First-principles data

Formula	System	Theory	Remark	Result
gas-phase reaction PtF → Pt + F	-	ωB97M-V//PBE0-D3(BJ)	not checked against measurements; spin-orbit coupling is treated only roughly; a ground state's spin is unsure	BDE_298 307.4 kJ mol⁻¹; Gibbs free energy of reaction at 298 K and 1 bar 277 kJ mol⁻¹; Gibbs free energy of reaction at 500 K and 1 bar 256 kJ mol⁻¹; Gibbs free energy of reaction at 700 K and 1 bar 234 kJ mol⁻¹
a-InGaZnO (In:Ga:Zn = 3:2:1)	O atom (bonded to 3 In and 1 Zn; 3.97 Å from the defect) at an O vacancy holding one H (charge -1; as H on metal; the missing O was bonded to 3 In and 1 Ga; nearest metals Ga at 2.0 Å, In at 2.3 Å, In at 2.3 Å, In at 2.8 Å and Zn at 3.5 Å)	HSE06 on r2SCAN geometries	such values missed their lab check; a learned potential made the glass; it may ionize in a larger cell; metals trap two of the electrons, and in HSE06 such forms are almost never as stable as charge +1; includes a lasting rearrangement of the glass	nuclear quadrupole coupling constant C_Q of ¹⁷O 3.56 MHz
polar orthorhombic (Pca21) ZrO2 with Al on 6.25% of the cation sites and Ta on 6.25% of the cation sites	Zr28Al2Ta2O64 SQS (one configuration), (001) film, in-plane strain 0% biaxial, single domain, long axis labelled 1, polarization axis labelled 3 with its sense taken from the fluorite parent	PBEsol	not checked against measurements	piezoelectric strain coefficient d33,f of a clamped thin film, normal to the film plane -4.62 pm/V
a-InZnO (In:Zn = 1:3)	O atom (bonded to 2 In and 2 Zn; 3.90 Å from the defect) (the higher in coupling of 2 such) at an O vacancy holding one H (charge -1; as H on metal; the missing O was bonded to 1 In and 3 Zn; nearest metals In at 1.4 Å, Zn at 1.8 Å, Zn at 2.1 Å, Zn at 2.7 Å and Zn at 3.3 Å)	LAK on r2SCAN geometries	such values missed their lab check; a learned potential made the glass; it may ionize in a larger cell; metals trap two of the electrons, and in HSE06 such forms are almost never as stable as charge +1	nuclear quadrupole coupling constant C_Q of ¹⁷O 1.88 MHz